Computed values

PbCdSn2Se4 (P2/m); HISS; average volume per atom 26.5 Å^3/atom